First-principles data

With vdW-DF-cx, we obtain for ordered MgAs1.75P0.25 (No. 1) (remark: doubtful: it includes the strain energy of another functional's geometry) a formation energy referenced to the Pna21 phases of MgP2 and MgAs2 of 8.706 meV per atom.